| compound | space group | method | magnetic moment per atom [μ_B/atom] |
|---|---|---|---|
| ordered CdSe₀.₅S₀.₅ | Pmc2₁, No. 26 | DFT-HSE06 | 0.00 |
| SrPtGe | P63/mmc | DFT-PBE | 0.00 |
| LaIr2AlSi | I4mm | DFT-PBE | 0.00 |
| Mg₂MnH₇ (magnesium manganese hydride) | C2/c, No. 15 | DFT-PBE | 0.00 |
| C14 Laves phase LuOs₂ | - | DFT (LDA) | 0.00 |
| Ti6BeGa2 | P-62m | DFT-r2SCAN | 0.00 |
| barium digermanide | Cmcm, No. 63 | DFT-r2SCAN | 0.00 |
| CsMnCu₃As₂ (cesium manganese copper arsenide) | P2₁/m, No. 11 | r2SCAN+rVV10 | 0.00 |
| KLiBeF₄ (potassium lithium beryllium fluoride) | P3, No. 143 | DFT-r2SCAN | 0.00 |
| Ti-Rh compound Ti₃Rh | P4/mmm, No. 123 | DFT-PBE | 0.00 |
| ordered Cd₀.₅Zn₀.₅S | P4̄m2, No. 115 | r2SCAN+rVV10 | 0.00 |
| Co-Ni-Pt compound Co₄NiPt | C2/m, No. 12 | DFT-r2SCAN | 1.45 |